DFT results

Task: estimate the r2SCAN+rVV10 result for a Cl atom (bonded to Mo, and to 2 Mo of the surface) of intact adsorbed MoOCl4 on Mo(110), with half a layer of O in threefold hollows (2×1) (coverage 0.89 per nm²) (remark: partly dissociated, with a bond stretched by over 18%; at best metastable, as a reacted form is lower).
Answer: d(Cl–Mo) 2.76 angstrom, smallest r(Cl–Mo) to a substrate atom 2.50 angstrom, longest adsorbate–surface Cl–Mo bond 2.57 angstrom and height z (z = 0 at the top heavy atom of the adsorbate-free surface) 1.0 angstrom

Q: What does r2SCAN+rVV10 give for a Cl atom (in Cl4Mo; bonded to Mo, and to 2 Ti of the surface) of the adsorbed product of the step MoCl5 → MoCl4* + Cl* on clean (0001) surface of titanium (surface coverage 0.84 nm⁻²) (remark: the product may have lower forms)?
A: The d(Cl–Mo) is 2.51 angstrom, the smallest r(Cl–Ti) to a substrate atom is 2.50 angstrom, the longest adsorbate–surface Cl–Ti bond is 2.60 angstrom and the height z (z = 0 at the top heavy atom of the adsorbate-free surface) is 2.2 angstrom.

Q: What does r2SCAN+rVV10 give for a Cl atom (in Cl2MoO; bonded to Mo, and to Rh of the surface) of reacted MoOCl4 (split into Cl2MoO (on Rh) and 2 × Cl (on Rh)) on clean (111) surface of rhodium (surface coverage 1.01 nm⁻²) (remark: other products may be lower)?
A: The d(Cl–Mo) is 2.35 angstrom, the interatomic distance of the Cl-Rh bond (adsorbate to substrate) is 2.44 angstrom and the height z (z = 0 at the top heavy atom of the adsorbate-free surface) is 2.5 angstrom.